Simulation summary

Crystal; Symmetry; Case; Method; Nitrogen-14 hyperfine interaction tensor eigenvalue closest to zero [MHz]; ¹⁴N principal hyperfine coupling constant (middle by magnitude) [MHz]; A(¹⁴N) principal value (largest in magnitude) [MHz]; Core spin-polarisation contribution to the ¹⁴N Fermi contact term [MHz]
hexagonal BN; -; vacancy on the N sublattice next to an Al dopant on a B site (V_N–Al_B), at the measured lattice, charge 0, spin 1/2, about C2 symmetry, nucleus: N with 3 B at 1.43 to 1.46 Å, 1.43 Å from the atom with the most spin, mean of 2 alike; HSE06; 0.66; 1.56; 3.62; -0.04
wurtzite AlN; P63mc; Hf on Al's site next to Zn on Al's site, charge +1, spin 1/2, about Cs symmetry, nucleus: N with 4 Al at 1.89 to 1.90 Å, 2.92 Å from the atom with the most spin; HSE06; -0.08; -0.12; 8.13; -2.63
GaN; -; vacancy on the N sublattice next to a Ge dopant on a Ga site (V_N–Ge_Ga), charge +1, spin 1/2, about C3v symmetry, nucleus: N with 4 Ga at 1.94 to 1.95 Å, 4.93 Å from the atom with the most spin, mean of 3 alike; HSE06; 13.5; 13.6; 19.3; -1.68